When the (100) surface of HfTiN (No. 65) (10.4 Å slab) is calculated with GGA-PBEsol, the workfunction is 3.7 eV. When neutral lithium at an interstitial site in zincblende SiSn (Si-rich environment, 32 atoms per supercell) is calculated with r²SCAN (remark: doubtful: it includes the strain energy of another functional's geometry), the energy of formation is 0.2 eV. When the (0001) surface of alpha-Rh2O3 (9.3 Å slab) is calculated with GGA-PBE, the E_vac − E_CBM is 4.5 eV. When a 2D sheet of NiGa2S4 (No. 164) (1-layer slab) is calculated with vdW-DF-cx (remark: not the ground state; doubtful: the cell isn't fully relaxed), the workfunction is 4.3 eV.